Simulation summary

carborundum (space group P3m1); WC; energy relative to the P63mc structure 1.09 meV/atom
zinc-blende ZnS; DFT-PBEsol; energy relative to the P63mc structure -1.41 meV/atom